At the r2SCAN+rVV10+SOC level, the (001) surface of YCoAl2 (space group No. 63) (7.0 Å thick) (remark: doubtful: it includes the strain energy of another functional's geometry) shows a surface energy per unit area of 1.8 J m⁻².
According to GAM, Mg2Cu3Zn (space group P63/mmc) has a DOS within ~0.4 eV of E_F of 0.334 states/eV per atom.
At the HISS level, a neutral V_N center (site 2 of 4) in Ti4NbCN4 (space group No. 160) (40-atom supercell) shows a DOS within ~0.4 eV of E_F of 0.298 states/eV per atom.
According to r2SCAN+rVV10, the (11-20) surface of Ga3BN3P (space group No. 156) (4.8 Å thick) has an electron affinity of 4.2 eV.
According to HSE06, the (100) surface of TiSi2-type RuAl2 (3.5 Å thick) (remark: doubtful) has a work function Φ of 3.7 eV.
According to PBEsol, a neutral N_i center in Ca5TaN4F2 (space group No. 38) (36-atom cell, chemical potentials of the pure elements) (remark: doubtful: a missing or small moment may come from starting with too little spin, or none) has a formation energy of -2.5 eV.
According to r2SCAN, Ga5AlAs2Sb4 (space group Pmm2) has a unit cell dimension a of 4.239 Å, a lattice constant b of 4.241 Å and a lattice parameter c of 17.91 Å.
According to r2SCAN, an Ir_Co center in Co2Pt7 (space group No. 69) (1/6 substitution) has a DOS within ~0.4 eV of E_F of 0.828 states/eV per atom, a spin polarization around the Fermi energy of -17.46 %, a total spin magnetic moment of the cell of 18.29 μB and a maximum local spin moment of 2.330 μB.
At the PBEsol level, Sn3CuAg2 (space group No. 167) shows a V/N of 21 A^3/atom.
According to r2SCAN+D3(BJ), a nanosheet of VNi2Te3 (space group No. 11) (1L) has a formation energy of -0.2 eV/atom.
At the SOGGA level, the (100) surface of La3Co (space group No. 62) (3.5 Å thick) (remark: doubtful: it includes the strain energy of another functional's geometry) shows a surface energy per unit area of 1.1 J m⁻².
At the r2SCAN level, NaBa3P (space group No. 194) (remark: doubtful) shows a formation energy of -0.6 eV/atom.
According to r2SCAN, Hf2Zr2Al3 (space group No. 65) has a unit cell dimension a of 5.383 Å, a lattice constant b of 9.324 Å and a lattice parameter c of 5.421 Å.
According to PET-MAD-S 1.6 (machine-learned potential), FrK2F3 (space group P-3m1) has a compression modulus of 30 GPa.
According to AM05, the (100) surface of CaAgCuSi2 (space group I-4m2) (8.2 Å film) has a calculated E_g of 0.0 eV.
According to r2SCAN, Li3Hg2In3SeS7 (space group No. 1) has a compression modulus of 43 GPa.
According to r2SCAN+SOC, Hf6CoGa2 (space group No. 189) has a DOS within ~0.4 eV of E_F of 0.923 states/eV per atom.
At the r2SCAN level, Cu3Ta2O8 (space group No. 2) (remark: not the ground state) shows a V/N of 12 A^3/atom.
According to r2SCAN+D3(BJ)+SOC, the (100) surface of caesium calcium bromide (CsCaBr3) (space group No. 63) (8.6 Å thick) has a calculated direct band gap of 4.118 eV.
At the PBEsol level, the (010) surface of Cd2HgTe3 (space group No. 44) (20.7 Å thick) shows an IP of 5.0 eV.
According to r2SCAN+D3(BJ), an I_Te center in ZrOTe (space group No. 129) (1/8 substitution) has a unit cell dimension a of 3.658 Å, a lattice parameter c of 8.971 Å, an average of the 12 shortest interatomic distances from the doping site of 3.406 Å and a per-atom volume change ΔV/V_0 of 0.919 %.
According to optB86b-vdW, a neutral V_Bi center (site 1 of 2) in BaBi4O6Cl2 (space group No. 139) (26-atom supercell) has a DOS within ~0.4 eV of E_F of 0.720 states/eV per atom.
According to MACE-MPA-0 (machine-learned potential), Sc3Ni4Ge2Si2 (space group Immm) has a G_Hill of 79.33 GPa, a Hill-averaged Young's modulus of 198.4 GPa and a Poisson's ratio (Hill) of 0.251.
At the HSE06 level, the (010) surface of La2In (space group No. 62) (11.1 Å thick) shows a DOS within ~0.2 eV of E_F of 1.117 states/eV per atom.